Simulation summary

MoO<sub>2</sub>, sheet; SevenNet-l3i5 (machine-learned potential); mean in-plane stiffness (2D Young's modulus): 103.9 N/m
TiSSe, sheet; DFT-PBE (remark: doubtful: differences from other cells or methods may come from unequal k-meshes, smearings or other settings); mean in-plane stiffness (2D Young's modulus): 67.15 N/m
ZrS<sub>2</sub>, sheet; DFT (LDA); mean in-plane stiffness (2D Young's modulus): 80.32 N/m
GaS, sheet; DFT-PBEsol; mean in-plane stiffness (2D Young's modulus): 83.77 N/m